Computed values

- monoclinic Cu₂USr₂S₅ in #12, (0 1 0) facet, d_slab = 7.8 Å: r2SCAN γ_surf 0.82 J/m^2
- monoclinic CoMo₆Ti in #12, neutral antisite Co on the Mo sublattice (next to 2 Co, 10 Mo and 2 Ti), supercell size: 24 atoms, reference: pure elements: SevenNet-l3i5 (machine-learned potential) ΔE_f 0.22 eV
- monoclinic Hf₈C₄N₃ in #12, Zr incorporated on the Hf sublattice (next to 4 C and 1 N), sublattice concentration 1/16: PBEsol substitution energy 0.08 eV
- monoclinic Sb₄As₂Se₂S in #12: SevenNet-l3i5 (machine-learned potential) (remark: doubtful: it relaxed to a cell whose proportions differ from the given one's by over 8%) bulk modulus 18 GPa
- YLuSc2O6 in R3, neutral Lu vacancy, 40-atom cell: HSE06 average outward displacement of the defect's nearest neighbors 0.245 Å, maximum host-atom displacement 0.293 Å
- NiF3 in R-3, (11-20) surface, 12.0 Å film: vdW-DF work function Φ 8.24 eV
- rhombohedral YSiO in #166, neutral Si vacancy defect, 24-site supercell: PBEsol (remark: doubtful) M_tot per cell 0.179 μB, maximum site-projected spin moment 0.013 μB
- BaAu5 in P6/mmm, (10-10) surface, 12.0 Å film: r2SCAN (remark: doubtful) near-Fermi-level density of states (DOS, window half-width ≈ 0.2 eV) 0.373 states/eV per atom